DFT results

Compound  Case  Theory  Remark  Smallest bonded Hf–F distance [angstrom]  Distance from Hf to its farthest bonded F neighbor [angstrom]  Smallest bonded Hf–O distance [angstrom]  Distance from Hf to its farthest bonded O neighbor [angstrom]
fluorinated monoclinic HfO2(-111) with a surface F density of 18.3 × 10¹⁴ cm⁻²  surface Hf atom (bonded to 5 F and 3 O; 1.8 Å below the surface's top heavy atom; one of 3 alike)  r²SCAN+rVV10  the surface is metastable, as it has a lower form  1.89  2.42  2.01  2.17